Within ωB97M-V//ωB97X-D3(BJ), the gas-phase dissociative ionization e⁻ + MoO2Cl2(NHMe2) → MoO2Cl2 + HNMe2⁺ + 2 e⁻ (remark: not checked against measurements) is found to have a thermochemical threshold energy at 0 K of 9.13 eV. Within PBE0-D3(BJ)//ωB97X-D3(BJ), the gas-phase electron-impact dissociative ionization SiHBr<sub>2</sub>I + e⁻ → I⁺ + SiHBr<sub>2</sub> + 2e⁻ (remark: not checked against measurements) is found to have a thermochemical threshold energy at 0 K of 13.39 eV. the gas-phase dissociative electron attachment e⁻ + SiMe2(NMe2)2 → SiMe(NMe2)2⁻ + CH3 was studied in B2GP-PLYP-D3(BJ)//ωB97X-D3(BJ) (remark: not checked against measurements), where its thermochemical threshold energy at 0 K equals 2.99 eV. dissociative electron attachment to gas-phase SF<sub>5</sub> yielding SF<sub>4</sub>⁻ + F was studied in B2GP-PLYP-D3(BJ)//ωB97X-D3(BJ) (remark: not checked against measurements), where its thermochemical threshold energy at 0 K equals -0.05 eV.